compound, case, method, B–O distance to the leaving group [angstrom]
intermediate in the aqueous cleavage of the B-O bond of BF2-OSi(OH)3 (a cluster model of borosilicate glass) by H3PO4, "3 further explicit waters, etchant at 1 mol/L, associative path; at this point: adduct", B3LYP-D4/C-PCM, 1.431